Calculated properties

## amorphous SiO₂ terminated with free OH groups at 1.4 per nm², etch step (*O)3SiF + HF(g) + HF(g) → (*O)2SiF2 + *OH + HF(g) (HF breaking the Si-O back bond, with a second HF as the proton's relay), at the Si that starts bonded to F at 1.58, O at 1.62, O at 1.64 and O at 1.66 Å, whose 1.66 Å bond breaks, 1.45 nm² cell
HSE06-D3(BJ)//r2SCAN+rVV10 with a ωB97M-V cluster correction results
remark: not checked against measurements; a lower adsorbed state, with the proton already passed, may exist; one patch of a glass that a learned potential made; one site of one small amorphous model; the surface is metastable, as it has a lower form
co-adsorption energy of both molecules before reaction (negative if bound): -1.17 eV